Simulation summary

According to r2SCAN+rVV10, Ca4MnSe5 in I-4 has an E_f of -1.75 eV/atom. According to r2SCAN meta-GGA, the Hf5O2 (510) surface in C2/c has a γ_surf of 1.91 J/m².